Calculated properties

| Compound | Case | Theory | Remark | Result |
|---|---|---|---|---|
| Pca2₁ ZrO₂ with 6.25% Bi on cation sites, compensated by vacancies on 1.56% of O sites | stress-free, one SQS (Zr₃₀Bi₂O₆₃), homogeneous switching, polar layers become spacers and spacers become polar | r2SCAN+rVV10 | - | VTS per cation 34.48 Å³; calculated bandgap (at the transition state) 3.1 eV |
| Pca2₁ ZrO₂ with 6.25% Ce on the cation sites | (001) epitaxial film, biaxial strain of -1%, alloy modelled by one Zr₃₀Ce₂O₆₄ SQS, spatially uniform switching by oxygen transit through the metal planes, via Pbcm | r2SCAN+rVV10 | - | VTS per cation 33.31 Å³; calculated bandgap (at the transition state) 2.4 eV |
| antipolar orthorhombic (Pbca) ZrO₂ doped with 3.12 cat.% Te | stress-free, Zr₃₁TeO₆₄ SQS supercell, one configuration | r2SCAN+rVV10 | - | volume per cation 33.82 Å³ |
| HfO₂ (Pca2₁) | (001) thin film, +2% biaxial misfit strain, collective polarization reversal passing through the tetragonal structure | r2SCAN+rVV10 | the tetragonal structure is no minimum here, so the path may pass by others | VTS per cation 34.17 Å³; calculated bandgap (at the transition state) 5.2 eV |
| wurtzite-structure AlN containing 4.17 at.% indium and 4.17 at.% gadolinium relative to total cations | stress-free, Al₄₄In₂Gd₂N₄₈ SQS supercell, one configuration | r2SCAN+rVV10 | - | volume per cation 21.69 Å³; unit-cell c/a ratio 1.597; mean wurtzite u value 0.3825 |
| Pca2₁ HfO₂ with 12.5% Al on cation sites, compensated by vacancies on 3.12% of O sites | zero stress, single Hf₂₈Al₄O₆₂ SQS, lowest-energy unconstrained switching path found, 32 f.u. reversed | r2SCAN+rVV10 | a more distorted form of the stress-free polar phase is lower | VTS per cation 32.32 Å³; calculated bandgap (at the transition state) 3.9 eV |
| Al₀.₇₅Sc₀.₂₅N in the NaCl (B1) structure containing 2.08% calcium and 2.08% zirconium on the metal sites | stress-free, Al₃₄Sc₁₂ZrCaN₄₈ SQS supercell, one configuration | r2SCAN+rVV10 | - | volume per cation 18.58 Å³ |
| GaN with 8.33% cation-site Y doping in the layered-hexagonal (h-BN-type) phase, layers held planar | wz (0001) in-plane lattice, ε∥ = 0%, 1 SQS, Ga₄₄Y₄N₄₈ | r2SCAN+rVV10 | - | volume per cation 23.12 Å³; unit-cell c/a ratio 1.582; σin-plane, mean (+ tensile, − compressive) -16.5 GPa |
| rock salt GaN with Zn on 25% of the cation sites and Nb on 12.5% of the cation sites | stress-free, one quasi-random Ga30Zn12Nb6N48 cell | r2SCAN+rVV10 | - | volume per cation 19.63 Å³ |
| antipolar orthorhombic (Pbca) ZrO2 with La on 6.25% of the cation sites and Ta on 6.25% of the cation sites | stress-free, one quasi-random Zr28La2Ta2O64 cell | r2SCAN+rVV10 | - | volume per cation 34.18 Å³ |
| wurtzite AlN with silicon substituted on 18.8% of cation sites and a compensating cation-vacancy concentration of 6.25% of cation sites | zero stress, single Al₃₆Si₉N₄₈ SQS, lowest-energy unconstrained switching path found, 48 f.u. reversed | r2SCAN+rVV10 | - | VTS per cation 20.50 Å³; c/a ratio at the saddle point 1.617; calculated bandgap (at the transition state) 3.6 eV |
| t-Hf₀.₅Zr₀.₅O₂:Y (P42/nmc) with 12.5% Y on the cation sublattice and 3.12% charge-compensating V_O on the O sublattice | epitaxial constraint: polar phase (111), biaxial strain 0%, orientation of lowest energy for this phase, 1 SQS, Hf₁₄Zr₁₄Y₄O₆₂ | r2SCAN+rVV10 | the tetragonal cell is distorted, and is tetragonal only on average | volume per cation 33.86 Å³; σin-plane, mean (+ tensile, − compressive) 1.1 GPa |
| wurtzite-structure GaN containing 33.3 at.% zinc and 16.7 at.% tantalum relative to total cations | stress-free, Ga₂₄Zn₁₆Ta₈N₄₈ SQS supercell, one configuration | r2SCAN+rVV10 | - | volume per cation 23.94 Å³; unit-cell c/a ratio 1.598; mean wurtzite u value 0.3814 |
| wurtzite AlN containing 4.17 at.% boron relative to total cations | cell relaxed to zero stress, single Al₄₆B₂N₄₈ SQS, all units switched together via the layered hexagonal phase | r2SCAN+rVV10 | - | VTS per cation 19.17 Å³; c/a ratio at the saddle point 1.292; calculated bandgap (at the transition state) 3.7 eV |
| wurtzite GaN containing 4.17 at.% boron relative to total cations | (0001) film, -1% biaxial strain, Ga₄₆B₂N₄₈ SQS cell, homogeneous polarization switching via the h-BN-like structure | r2SCAN+rVV10 | - | VTS per cation 22.17 Å³; c/a ratio at the saddle point 1.687; calculated bandgap (at the transition state) 2.7 eV |
| Pca2₁ ZrO₂ with 6.25% Ti on the cation sites | (111) epitaxial film, biaxial strain of -2%, alloy modelled by one Zr₃₀Ti₂O₆₄ SQS, spatially uniform switching by oxygen transit through the metal planes, via Pbcm | r2SCAN+rVV10 | - | VTS per cation 32.28 Å³; calculated bandgap (at the transition state) 3.6 eV |
| polar orthorhombic (Pca21) ZrO2 with Ta on 12.5% of the cation sites and compensating vacancies on 3.12% of the cation sites | stress-free, one quasi-random Zr27Ta4O64 cell, uniform polarization reversal with the polar and spacer layers swapping roles | r2SCAN+rVV10 | - | VTS per cation 33.58 Å³; calculated bandgap (at the transition state) 4.1 eV |
| tetragonal (P42/nmc) ZrO2 with Fe on 18.8% of the cation sites and compensating vacancies on 4.69% of the O sites | stress-free, one quasi-random Zr26Fe6O61 cell | r2SCAN+rVV10 | the tetragonal cell is distorted, and is tetragonal only on average; an electronic state is unsure | volume per cation 32.97 Å³; total magnetic moment of the cell (spin only, ferromagnetic initialization) 30 Bohr magnetons |
| Pca2₁ ZrO₂ with 3.12% C on the cation sites | stress-free, Zr₃₁CO₆₄ SQS supercell, one configuration | r2SCAN+rVV10 | - | volume per cation 33.94 Å³; average anion off-centring along the polar direction, relative to the fluorite sites 0.273 angstrom |
| wurtzite ZnO containing 25 at.% calcium relative to total cations | (0001) film, εxx = εyy = 0%, single SQS cell (Zn₃₆Ca₁₂O₄₈) | r2SCAN+rVV10 | - | volume per cation 25.59 Å³; unit-cell c/a ratio 1.543; mean wurtzite u value 0.3941; σin-plane, mean (+ tensile, − compressive) 0.0 GPa |
| wurtzite GaN containing 16.7 at.% ytterbium relative to total cations | zero stress, single Ga₄₀Yb₈N₄₈ SQS, lowest-energy unconstrained switching path found, 48 f.u. reversed | r2SCAN+rVV10 | 4f levels left out | VTS per cation 24.71 Å³; c/a ratio at the saddle point 1.602; calculated bandgap (at the transition state) 2.1 eV |
| antipolar orthorhombic (Pbca) ZrO2 with Y on 12.5% of the cation sites and Mo on 6.25% of the cation sites | stress-free, one quasi-random Zr26Y4Mo2O64 cell | r2SCAN+rVV10 | - | volume per cation 34.14 Å³ |
| strontium-doped Hf₀.₅Zr₀.₅O₂, monoclinic P21/c polymorph, 3.12% cation-site substitution, 1.56% of O sites vacant as compensation | epitaxial constraint: polar phase (111), biaxial strain 0%, orientation of lowest energy for this phase, 1 SQS, Zr₁₆Hf₁₅SrO₆₃ | r2SCAN+rVV10 | the monoclinic phase is strongly distorted | volume per cation 35.39 Å³; σin-plane, mean (+ tensile, − compressive) 2.4 GPa |
| La–Ge co-doped polar o-phase Hf₀.₅Zr₀.₅O₂ (Pca2_1) with La on 12.5% and Ge on 6.25% of cation sites, compensated by vacancies on 3.12% of O sites | σ = 0, Hf₁₃Zr₁₃La₄Ge₂O₆₂ SQS (one configuration), homogeneous P reversal through Pbcm, O anions traversing the metal planes | r2SCAN+rVV10 | includes an atom's hop to another site | VTS per cation 34.25 Å³; calculated bandgap (at the transition state) 3.5 eV |
| Mg-doped antipolar orthorhombic Pbca ZrO₂ with 3.12% Mg on the cation sites and 1.56% charge-compensating O vacancies on the O sites | epitaxial constraint: polar phase (111), biaxial strain +3%, orientation of lowest energy for this phase, 1 SQS, Zr₃₁MgO₆₃ | r2SCAN+rVV10 | - | volume per cation 34.96 Å³; σin-plane, mean (+ tensile, − compressive) 10.6 GPa |
| Pca2₁ HfO₂ with 3.12% Mg on cation sites, compensated by vacancies on 1.56% of O sites | epitaxial constraint: polar phase (111), biaxial strain -3%, orientation of lowest energy for this phase, 1 SQS, Hf₃₁MgO₆₃ | r2SCAN+rVV10 | - | volume per cation 32.01 Å³; σin-plane, mean (+ tensile, − compressive) -13.0 GPa |
| polar orthorhombic (Pca21) HfO2 with La on 12.5% of the cation sites, Ti on 6.25% of the cation sites and compensating vacancies on 3.12% of the O sites | stress-free, one quasi-random Hf26La4Ti2O62 cell, uniform polarization reversal with the polar and spacer layers swapping roles | r2SCAN+rVV10 | the polar phase is strongly distorted; the band's highest image may be no saddle | VTS per cation 34.35 Å³; calculated bandgap (at the transition state) 3.6 eV |
| polar orthorhombic (Pca21) Hf0.5Zr0.5O2 with Mg on 3.12% of the cation sites and compensating vacancies on 1.56% of the O sites | (111) film at 0% biaxial strain, one quasi-random Zr16Hf15MgO63 cell, uniform polarization reversal through the tetragonal structure | r2SCAN+rVV10 | - | VTS per cation 33.41 Å³; calculated bandgap (at the transition state) 4.4 eV |
| Pca2₁ HfO₂ with 6.25% Ni on cation sites, compensated by vacancies on 3.12% of O sites | stress-free, one SQS (Hf₃₀Ni₂O₆₂), homogeneous switching, polar layers become spacers and spacers become polar | r2SCAN+rVV10 | another path to the same state is lower | VTS per cation 35.30 Å³; calculated bandgap (at the transition state) 1.9 eV |
| Hf₀.₅Zr₀.₅O₂ (polar orthorhombic, No. 29) doped with Gd and Ta on 3.12% and 3.12% of the cation sites respectively | stress-free, one SQS (Hf₁₅Zr₁₅GdTaO₆₄), homogeneous switching, polar layers become spacers and spacers become polar | r2SCAN+rVV10 | another path to the same state is lower; 4f levels left out | VTS per cation 35.92 Å³; calculated bandgap (at the transition state) 4.6 eV |
| Pca2₁ HfO₂ with 6.25% Ce on the cation sites | (111)-oriented film at +3% biaxial strain, single Hf₃₀Ce₂O₆₄ special quasirandom structure, lowest unconstrained polarization-switching path found for 32 formula units | r2SCAN+rVV10 | - | VTS per cation 34.44 Å³; calculated bandgap (at the transition state) 2.5 eV |
| wurtzite GaN containing 33.3 at.% gadolinium relative to total cations | (0001) film, εxx = εyy = 0%, single SQS cell (Ga₃₂Gd₁₆N₄₈) | r2SCAN+rVV10 | - | volume per cation 26.87 Å³; unit-cell c/a ratio 1.573; mean wurtzite u value 0.3872; σin-plane, mean (+ tensile, − compressive) 0.0 GPa |